{"compound": "bare Mo(110)", "system": "band of the rock of CH3 bonded to C (mixed with the twist of CH2 bonded to C and S; the higher in wavenumber of 2 such; one mode per cell) at the reacting site after the step EtSH → SEt* + H* (EtSH dissociates at a bond to H), 1.1 nm² cell", "method": "r²SCAN+rVV10", "remark": "not checked against measurements; the product may have lower forms", "infrared intensity (per cell, field normal to the surface) [km/mol]": 0.8}
{"compound": "a-In-Zn-O (cation ratio In:Zn = 2:1)", "system": "In atom (bonded to 5 O; to 6 O without the defect; 2.61 Å from the defect) at an O vacancy (charge +2; the missing O was bonded to 3 In and 1 Zn; nearest metals In at 2.3 Å, In at 2.3 Å, In at 2.6 Å, Zn at 2.7 Å and In at 3.3 Å)", "method": "HSE06 on r²SCAN geometries", "remark": "such values missed their lab check, which had only other elements; a learned potential made the glass; includes a lasting rearrangement of the glass", "quadrupole coupling C_Q of ¹¹⁵In [MHz]": 305}
{"compound": "elemental ruthenium", "space_group": "Fm-3m", "system": "under uniaxial tension along [221], all other stress components relaxed", "method": "PBEsol", "true tensile stress (at 1% tensile strain) [GPa]": 5.56, "true tensile stress (at 2.5% tensile strain) [GPa]": 13.2}
{"compound": "GeSe2 in the amorphous state", "system": "reaction Ge-Se + HCl → Ge-Cl + H-Se of one molecule with one Ge-Se bond, for one 2.5 Å Ge–Se bond chosen for its low-energy transition state, attacked Ge coordinated by 3 Se, leaving Se by 2 Ge, Ge–Se–Ge angle 93°", "method": "r²SCAN on r²SCAN+rVV10 geometries", "remark": "barely checked against measurements; a learned potential made the glass; probably about 0.2 eV too low, to judge by coupled cluster on molecules", "transition-state energy (relative to the free gas and the empty glass) [eV]": 0.52, "activation barrier (from the molecule's lowest state beside the bond) [eV]": 0.70}